Calculated properties

WSe2, recoiling Se atom, 2H polytype, bonded to 3 W, 150-atom cell at 0 K, at r2SCAN+rVV10's lattice, kicked along [-0.11 -0.89 1 -0.55], 104° from pointing at a bonded neighbour, on a line that passes 1.2 Å from the Se atom 4.9 Å ahead
functional: r²SCAN molecular dynamics
peak displacement of the struck atom (6.91 eV recoil): 1.89 Å
peak displacement of the struck atom (8.29 eV recoil): 2.36 Å
peak displacement of the struck atom (9.95 eV recoil): 2.71 Å
peak displacement of the struck atom (10.9 eV recoil): 2.85 Å

gas-phase oxygen transfer Rh(hfac)(CO) + N2O → RhO(hfac)(CO) + N2, hfac: hexafluoroacetylacetonate
functional: ωB97M-V//ωB97X-D3(BJ)
remark: this method missed its lab check on activation energies; a far lower saddle may exist
activation enthalpy at 298 K relative to the separated reactants on the triplet surface: 104.4 kJ mol⁻¹